First-principles data

According to HSE06 hybrid DFT, TiPd₃Si₈ in Pm-3m (cell parameters taken from NiPd₃Si₈) has a density of states within about 0.4 eV of the Fermi energy of 0.271 states/eV per atom.
According to DFT-LDA, CaMgAg4Se8 in I-4 (remark: doubtful: the average over energy may be far from the value at the Fermi level itself, and can even change the other way) has a density of states within about 0.4 eV of the Fermi energy of 0.307 states/eV per atom.
At the DFT-LDA level, ZnCdAs₄ in P2/m shows a density of states within about 0.4 eV of the Fermi energy of 0.391 states/eV per atom, an excess enthalpy over a mechanical mixture of P-3m1 CdAs₂ and P-3m1 ZnAs₂ of 13.20 meV per atom and a highest Γ-point phonon frequency of the simulation cell of 206.9 cm^-1.
At the r2SCAN meta-GGA level, CrRh₂Sn in I4/mmm (-2% uniaxial strain parallel to [110]) shows a density of states within about 0.4 eV of the Fermi energy of 0.476 states/eV per atom, a highest Γ-point phonon frequency of the simulation cell of 257.4 cm^-1, a largest atomic spin magnetic moment of 3.174 Bohr magnetons, a strain energy per atom of 4.404 meV per atom and a uniaxial stress (+ tensile, − compressive) of -5.112 GPa.
At the r2SCAN+SOC level, PbGe₅SiC in Pmm2 shows a density of states within about 0.4 eV of the Fermi energy of 0.096 states/eV per atom.
At the r2SCAN meta-GGA level, Sc₆Pd₃Li₂Ag in Immm shows a density of states within about 0.4 eV of the Fermi energy of 0.726 states/eV per atom, a highest Γ-point phonon frequency of the simulation cell of 376.2 cm^-1 and an excess enthalpy over a mechanical mixture of Fm-3m Sc₂PdAg and Fm-3m Sc₂PdLi of -3.326 meV per atom.
According to vdW-DF3-opt2, Hf₃TaTi₆Ir₂ in R3m has a density of states within about 0.4 eV of the Fermi energy of 1.112 states/eV per atom and an excess enthalpy over a mechanical mixture of R-3m Ta₂Ti₃Ir and R-3m Hf₂Ti₃Ir of 0.015 meV per atom.
According to r2SCAN meta-GGA, Ti₈Fe₂ZnCd in I4/mmm (+1.5% [001] uniaxial strain, lateral dimensions fixed) has a density of states within about 0.4 eV of the Fermi energy of 0.719 states/eV per atom, a strain energy per atom of 1.854 meV per atom and a uniaxial stress (+ tensile, − compressive) of 2.360 GPa.